Simulation summary

trigonal PdPt2NiGe2 (P3m1) by BEEF-vdW (remark: doubtful: it includes the strain energy of another functional's geometry) -> formation enthalpy -0.32 eV/atom
monoclinic Mg4Ga2BiSbN8 (Pm) by PET-OMAD-S+D3(BJ) (machine-learned potential) -> formation enthalpy -0.42 eV/atom
tetragonal Ni4CuAl5 (P4/mmm) by BEEF-vdW (remark: doubtful: it includes the strain energy of another functional's geometry) -> formation enthalpy -0.57 eV/atom
monoclinic RbAgHgTe2 (C2/m) by r2SCAN+SOC (remark: doubtful: it includes the strain energy of another functional's geometry) -> formation enthalpy -0.54 eV/atom
tetragonal Sc5SiSe4 (I4/m) by HSE06 (remark: doubtful: it includes the strain energy of another functional's geometry) -> formation enthalpy -1.64 eV/atom
In2Ag4BiSb (Amm2) by PBEsol -> formation enthalpy 0.03 eV/atom
tetragonal NiCu4Ag2Zn (P4/mmm) by LDA (remark: doubtful: it includes the strain energy of another functional's geometry) -> formation enthalpy 0.09 eV/atom
Mg3CoF8 (C2/m) by PBEsol -> formation enthalpy -3.06 eV/atom